r2SCAN+rVV10 run on a free-standing (11-20) film of 10 cation layers cut from wurtzite (P63mc) ZnO, with 1 × (O replaced by 2 F) on each face per 29 Å² cell (remark: not checked against measurements) finished: average bond length in cation layer 1 from the surface (averaged over both surfaces) = 1.923 Å, average bond length in cation layer 2 from the surface (averaged over both surfaces) = 1.960 Å, average bond length in cation layer 3 from the surface (averaged over both surfaces) = 1.970 Å, average bond length in cation layer 4 from the surface (averaged over both surfaces) = 1.968 Å, average bond length in cation layer 5 from the surface (averaged over both surfaces) = 1.969 Å
HSE06 on r2SCAN geometries run on gallium zinc oxide (amorphous, 5 Ga per 1 Zn), Ga atom (with a share of the trapped electrons; neighbours O at 1.88, 1.91 and 2.01 Å; nearest metal Ga at 2.64 Å; 1.57 Å from the defect) at an O vacancy (charge 0; the missing O was bonded to 3 Ga; nearest metals Ga at 1.6 Å, Ga at 1.6 Å, Ga at 2.3 Å, Ga at 3.3 Å and Ga at 3.7 Å) (remark: such values missed their lab check; a learned potential made the glass) finished: NQCC C_Q for Ga-71 = -23.5 MHz, η (EFG) = 0.80
transition-state theory on HSE06-D3(BJ)//r2SCAN+rVV10 run on amorphous HfO2 with 6.7 OH per nm², reaction O-H* + Hf(NMe2)4 → O-Hf(NMe2)3* + HNMe2 (Hf(NMe2)4 = tetrakis(dimethylamido)hafnium), 1.19 nm² cell, gas at 10 Pa (remark: not checked against measurements; one patch of a glass that a learned potential made; with estimated vibrations) finished: Arrhenius activation energy for product desorption into the gas phase at 250 °C = 0.71 eV, decadic logarithm of the rate constant for release of the gaseous product from the surface in s⁻¹ at 250 °C = 12.4
B2GP-PLYP-D3(BJ)//ωB97X-D3(BJ) run on dissociation of gaseous BH(PH3) into BH and PH3 (remark: not checked against measurements) finished: bond dissociation energy (BDE) at 0 K = 0.92 eV
r2SCAN+rVV10 run on H-covered Si(001)-2×1, band of the bend of GeH bonded to three Si (2 modes per cell) at the reacting site after the step H* + H* → H2(g) (with one atom from each of two neighbouring top atoms that aren't dimerised (SiH-H and GeH-H); each site atom also has an outer H), 2.4 nm² cell (remark: the product may have lower forms) finished: harmonic vibrational frequency (intensity-weighted average) = 569 1/cm, harmonic frequency ω of the deuterated analog (D for H) = 406 1/cm
rev-vdW-DF2//r2SCAN+rVV10 run on ScF3(100) at its fivefold site, reaction Sc(CH3)* + F* + CH4(g) → Sc(CH3)2* + HF(g) at a top Sc atom (originally bonded to 5 F), 1.62 nm² cell (remark: not checked against measurements; a state may be metastable) finished: reaction energy for uptake of the ligand = 3.24 eV
DFT (r2SCAN) run on one additional O atom incorporated in an amorphous Ta50Si20N30 matrix, single cell, highest saddle point on the lowest-barrier percolation path, Ta neighbors at 2.02, 2.17 and 2.27 Å (remark: a learned potential made the glass) finished: Bader atomic charge q(O) = -1.25 e, approximate partial volume of O = 8.4 Å³, maximum host-atom displacement (Si atom) = 1.08 Å
rev-vdW-DF2 run on the reaction NH3* → NH2* + H* on Ir(111) precovered with 3.1 acac per nm², 1.61 nm² cell, acac: acetylacetonate (remark: this method missed its lab check on clean surfaces' barriers; the layer rearranges into a higher form than its reference, and a lower one may exist; the layer has a lower arrangement that the search missed; the layer rearranges into a lower form than its reference; the search may have missed a lower arrangement of the layer) finished: forward activation barrier from the adsorbed reactant = 1.22 eV
DFT (r2SCAN) run on layered hexagonal (held flat) Al0.75Sc0.25N with Gd on 2.08% of the cation sites, stress-free, one quasi-random Al35Sc12GdN48 cell (remark: not checked against measurements) finished: total energy relative to the wurtzite structure = 134.3 meV per formula unit
r2SCAN + Landauer transport run on bcc Mo(110) / 1 atomic plane of bcc Ta(110) / bcc Mo(110) junction, bottom layer first, strain at most 3.1%, close-packed rows parallel (remark: this method missed its lab check on sharp joins of pure metals; an idealized interface) finished: RA = 0.453 fΩ m², mean electron reflection probability = 33.8 %, area-normalised Landauer conductance, G/A = 0.7463 ×10¹⁵ S/m²
DD-r2SCAN run on MgO (Fm-3m), Pd atom occupying a Mg lattice site, most stable geometry for each charge state (remark: the supercell may bias an open shell's anisotropy; not checked against measurements) finished: lower bound over defect orientations of the formation energy change per unit tensile biaxial strain in the (001) plane, charge +1, Fermi level at VBM = -86 meV/%, (dE_f/dε_∥)_max over orientations, (001) biaxial strain, tension positive, q = +1, E_F = E_VBM = 15 meV/%, strain derivative of the defect formation energy for uniaxial stress along [110] (tensile strain positive), charge state +1, E_F at the VBM, minimum over defect orientations = -40 meV/%, upper limit over orientations of the formation energy vs. tensile strain slope, uniaxial stress along [110], charge +1, Fermi energy at the valence band edge = 7 meV/%
optB88-vdW//rev-vdW-DF2 run on CH3CHCH adspecies on the Si-terminated (011) surface of PtSi (cell axes b < a < c) (remark: the same calculation in rev-vdW-DF2 missed its lab check) finished: E_form using CH4 gas and H2 gas as references = 1.93 eV